Formula & Symmetry & Case & Method & Remark & ⁶⁹Ga isotropic hyperfine coupling [MHz] & ⁶⁹Ga anisotropic hyperfine parameter b (A∥ = a + 2b) [MHz] \\
\hline
wurtzite GaN & P63mc & Mo on Ga's site, charge +2, spin 1/2, about Cs symmetry, nucleus: Ga with 4 N at 1.91 to 2.02 Å, 3.25 Å from the atom with the most spin, mean of 2 alike & r²SCAN on HSE06 geometries & the isotropic part lacks core polarization; in a test radical the isotropic part was over 25% off the all-electron value & 75.5 & 4.91 \\
β-gallium(III) oxide & No. 12 & molybdenum-on-gallium substitution, charge 0, spin 3/2, on the Ga site with 6 O at a mean 2.00 Å, about Cs symmetry, nucleus: Ga with 6 O at 1.93 to 2.09 Å, 3.12 Å from the atom with the most spin, mean of 2 alike & PBEsol on HSE06 geometries & the isotropic part lacks core polarization & 64.2 & 0.82 \\
ZB gallium(III) arsenide & - & tungsten interstitial, charge +1, spin 1/2, about C3v symmetry, nucleus: Ga with 4 As at 2.44 to 2.46 Å, 4.73 Å from the atom with the most spin, mean of 3 alike & DD-PBE0 on HSE06 geometries & the isotropic part lacks core polarization & 23.6 & 1.59 \\